Simulation summary

Sn4S5Se3 (Cm), +1.6% uniaxial strain along [100]; DFT-PBEsol; largest Sn–ligand distance in the first coordination shell: 2.711 Å; mean transverse strain ε$_{trans}$: -0.362 %
BaSrZr$_2$O$_6$ (#225), strained +3.38% in shear between [110] and [001]; optB88-vdW; computed band-gap energy: 3.04 eV
CoAgCu (P3m1); DFT-PBEsol (remark: not the ground state); formation enthalpy: 0.30 eV atom⁻¹
MnFeIn$_4$O$_8$ (#216), (001)-plane biaxial strain: -1%; DFT-PBEsol (remark: not the ground state); average volume per atom: 12.9 Å3/atom
HfTi$_4$C$_2$N$_3$ (#160), (0001) biaxial strain, ε$_∥$ = +1%, ε$_⊥$ = 0; GFN1-xTB (tight binding); strain-induced change in total energy: 3.794 meV per atom; mean biaxial stress (tension positive): 5.122 GPa
Mg$_2$CdZnO$_4$ (#156), (11-20)-plane biaxial strain: +2%; PET-OMat-S (machine-learned potential) (remark: without LO-TO splitting); highest phonon wavenumber at q = 0 (without LO–TO splitting): 592 cm⁻¹
Li$_2$HgSiTe$_4$ (#121); MACE-MPA-0+D3(BJ) (machine-learned potential); average volume per atom: 29.5 Å3/atom
ReMo₃S₈ (#25), +2% equibiaxial strain in (010), other strain components zero; PBE+D3(BJ); mean density of states in a window of roughly ±0.4 eV centred on E$_F$: 0.265 states/eV per atom; strain-induced change in total energy: 9.198 meV per atom; mean biaxial stress (tension positive): 4.119 GPa
K$_3$Li$_3$PAs (#160), (0001)-plane biaxial strain: +1.6%; PET-MAD-S 1.6 (machine-learned potential); strain-induced change in total energy: 1.611 meV per atom; mean biaxial stress (tension positive): 0.570 GPa
AuInSe$_2$ (#156); PW91 (remark: doubtful); mean carrier speed at the Fermi energy: 3.671 10⁵ m/s
ScBN2 (P-6m2); rev-vdW-DF2 (remark: without LO-TO splitting); highest phonon wavenumber at q = 0 (without LO–TO splitting): 957 cm⁻¹
Cu$_6$SbAsS$_8$ (#6); DFT-PBE; shortest Cu–neighbor distance in the first coordination shell: 2.286 Å; largest Cu–ligand distance in the first coordination shell: 2.334 Å
Cr2CoPb (Fm-3m); SevenNet-l3i5 (machine-learned potential); minimum optical phonon frequency ω$_{min}$ at the Γ point (imaginary modes negative): 34.05 cm⁻¹
Cd$_3$HgS$_4$ (#156); PET-OMAD-S (machine-learned potential) (remark: without LO-TO splitting); highest phonon wavenumber at q = 0 (without LO–TO splitting): 292 cm⁻¹
TiSnSe$_4$, 2D sheet, strained +0.75% along both in-plane axes; DFT (LDA) (remark: without LO-TO splitting); highest phonon wavenumber at q = 0 (without LO–TO splitting): 268 cm⁻¹
Fe$_5$Ni$_3$Pt$_2$ (#166); EAM (force field); Voigt–Reuss–Hill shear modulus: 62.09 GPa; Hill-averaged Young's modulus: 168.1 GPa; elastic stiffness c11: 318.9 GPa; elastic stiffness c12: 144.9 GPa; elastic stiffness c13: 112.2 GPa; elastic stiffness c33: 346.8 GPa